## triclinic FeLa<sub>2</sub>Te<sub>4</sub> in P-1, triclinic
r²SCAN+rVV10 results
density ρ: 6.06 g/cm3
energy above the lowest-energy combination of other phases: 94 meV atom⁻¹
E<sub>coh</sub> per atom: 4.66 eV atom⁻¹

## tetragonal FeLi<sub>2</sub>S<sub>5</sub>Y<sub>2</sub> in I4/mmm, tetragonal
DFT-r2SCAN results
highest magnetic moment on any atom: 3.42 μB
saturation magnetic polarisation J<sub>s</sub>: 0.00 T
magnitude of the spin polarisation P at the Fermi energy: 0.00 %
lowest energy among non-FM spin configurations, referenced to FM: -113 meV per magnetic atom

## Nb2Te3 in C2/m, no spin
r²SCAN+rVV10 results
density ρ: 7.48 g/cm3
E<sub>coh</sub> per atom: 4.66 eV atom⁻¹
density of states at the Fermi level: 0.286 per eV per atom

## dhcp lanthanum in P6<sub>3</sub>/mmc, hexagonal
the RPA on the bulk modulus (on r²SCAN's orbitals) results
B<sub>RPA</sub>: 28 GPa
lab value: bulk modulus 24.5 GPa

## tetragonal Ga<sub>2</sub>MoO<sub>6</sub> in P4<sub>2</sub>/mnm, tetragonal
DFT-r2SCAN results
formation enthalpy: -2.0 eV atom⁻¹

## zincblende lithium iodide in F-43m, cubic
the relaxation of a second structure type (r²SCAN+rVV10) results
computed Kohn–Sham gap of the NaCl-type polymorph relative to the original structure: 0.00 eV
change in volume ΔV/V<sub>0</sub> upon conversion to the B1 (rock salt) phase: -17.2 %

## hexagonal HMnO<sub>5</sub>Rh<sub>2</sub> in P-6m2, hexagonal, transition: Néel
HSE06 fit to orders results
θ<sub>CW</sub> (HSE06, fit to magnetic configurations): -1418 K

## monoclinic AgGaMn<sub>2</sub>Te<sub>4</sub> in C2, monoclinic
r²SCAN+rVV10 results
highest magnetic moment on any atom: 4.19 μB
saturation magnetic polarisation J<sub>s</sub>: 0.00 T
lowest energy among non-FM spin configurations, referenced to FM: -356 meV per magnetic atom